First-principles data

Q: What does r2SCAN+rVV10 give for monoclinic Sr₂Zn₂Sb₃ [C2/m]?
A: The formation energy from the elements is -0.8 eV/atom.